Sr<sub>3</sub>Al<sub>2</sub>O<sub>6</sub> (tristrontium aluminate) [I4/mmm] by G0W0 with the Bethe-Salpeter equation (from r²SCAN) (remark: estimated for the indirect exciton, with the direct one at 3.93 eV) => calculated optical bandgap at the G0W0/BSE level 3.73 eV [experiment: Sr3Al2O6 (Pa-3): band gap = 6.3 eV]
InGaTeO<sub>6</sub> [P321] by G0W0 with the Bethe-Salpeter equation (from r²SCAN) => calculated optical bandgap at the G0W0/BSE level 3.49 eV, lowest G₀W₀-BSE excitation energy at Q = 0 3.49 eV, calculated E<sub>b</sub> of the optical-gap exciton 0.21 eV